A surface Hf atom (bonded to 6 O, and to Cl of the adsorbate; 1.2 Å below the adsorbate-free surface's top heavy atom) beside intact adsorbed Cl2 on hydroxylated m-HfO2(001) slab with 7.6 bridge-bonded OH per nm² of surface (coverage 0.95 × 10¹⁴ cm⁻²) was studied in r2SCAN+rVV10, where its d_min(Hf–O) equals 2.01 angstrom, its Hf-O bond length (max) equals 2.22 angstrom and its surface–adsorbate Hf–Cl bond length equals 2.80 angstrom.